adsorbate-free W (110) facet, surface W atom (bonded to H and 10 W; level with the adsorbate-free surface's top heavy atom; one of 3 alike) beside reacted H2Se (split into Se (on W) and 2 × H (on W)), θ = 0.88 nm⁻²
functional: r2SCAN+rVV10
remark: other products may be lower
d_W-H: 1.91 angstrom
W-W bond length (min): 2.68 angstrom
d<sub>max</sub>(W–W): 3.16 angstrom